ordered Ge0.5Si0.5O2 [I41md], -1% uniaxial strain parallel to [110] by MACE-MPA-0 (machine-learned potential) -> atomic volume 8.8 Å^3/atom
NbTi6Sc [P-6m2] by PBE -> atomic volume 18.2 Å^3/atom
Ag3Cu2NiSn2 [Pmm2] by LDA -> atomic volume 15.5 Å^3/atom
ordered Hf1.5Zr1.5Al3C5 [P-3m1] by PBEsol -> atomic volume 11.9 Å^3/atom